Task: estimate the optB88-vdW//rev-vdW-DF2 result for the Al(N(CH3)2)F adspecies on (100)-oriented, aluminum-terminated RuAl (remark: the same calculation in rev-vdW-DF2 missed its lab check).
Answer: reaction energy of formation from solid aluminum and the gases CH4, NH3, HF and H2 -1.52 eV